Rb3Ag2MnBr8 (P-3m1, trigonal); r2SCAN+U+rVV10; theoretical band gap E_g: 0.00 eV
LaPd5 (Cmmm, orthorhombic); r2SCAN; electric field gradient (EFG) V_zz at lanthanum nuclei: 2.76 ×10²¹ V/m²; η of the EFG at La: 0.40; magnitude of e²qQ/h at the La site: 13.7 MHz; highest-frequency La NQR line: 2.90 MHz
BaGa2Al2 (P4/nmm, tetragonal); r2SCAN; compression modulus: 55 GPa
Ba8AuBi5 (I-4, tetragonal); r2SCAN+rVV10; in-plane (ab) hole effective mass: 0.89 m_e; hole effective mass along [001]: 1.7 m_e
Ti3P-type La3Ge (P42/n); r2SCAN; Ge 4p orbital occupancy per atom: 3.0; occupied Ge 4p band center relative to the Fermi level: -1.70 eV
PdTe (R-3m, rhombohedral); r2SCAN+rVV10; ρλ figure of merit along the worst transport axis: 15.3 ×10⁻¹⁶ Ω m²
C18H18O4S2 (C2, monoclinic); r2SCAN+rVV10 shifted to the HSE06 gap; n(0): 1.83; high-frequency dielectric constant: 3.34; index of refraction n for 589 nm light: 1.89; optical anisotropy Δn in the long-wavelength limit: 0.285; Δn at 589 nm: 0.335; V_d: 16
NaCu4As2 (R-3m); r2SCAN; C_abs/V of a small sphere in water (400–700 nm): 13 μm²/μm³; C_abs/V of a small sphere in water (700–1350 nm): 8.9 μm²/μm³